| Crystal | Symmetry | System | Theory | Remark | Result |
|---|---|---|---|---|---|
| CrSe₈V₃ | P-3m1 | - | rVV10 | doubtful: the run may have ended in a false, metastable or unconverged electronic or spin state | spin polarization around the Fermi energy 40.42 % |
| MoNbSi₂Y₂ | P-4m2 | - | PBEsol | - | spin polarization around the Fermi energy -6.79 %; elastic stiffness coefficient c11 145.5 GPa; elastic stiffness coefficient c12 150.8 GPa; elastic stiffness coefficient c13 66.15 GPa; elastic stiffness coefficient c33 203.6 GPa; elastic stiffness coefficient c44 75.72 GPa |
| CoIn4 | Ccce | on the lattice of CoSn4 | TM | doubtful | spin polarization around the Fermi energy -19.69 %; highest spin magnetic moment among all atomic sites 0.473 μ_B |
| Cr5Mn | Cmmm | - | r2SCAN | doubtful | spin polarization around the Fermi energy 42.00 % |
| AuInNi | F-43m | on the lattice of AuAgIn | r2SCAN | doubtful | spin polarization around the Fermi energy -40.88 % |
| Fe2RuCo3Ga6 | C2/m | - | PBEsol | doubtful: two programs disagree under PBEsol | spin polarization around the Fermi energy -7.08 % |
| SrErIr4 | F-43m | - | HISS | doubtful: the run may have ended in a false, metastable or unconverged electronic or spin state | spin polarization around the Fermi energy -40.26 % |
| Cu₃GaTi₂ | P4/mmm | on the lattice of Ti2Ru3Ga | r2SCAN | - | spin polarization around the Fermi energy 28.36 %; highest spin magnetic moment among all atomic sites 0.632 μ_B |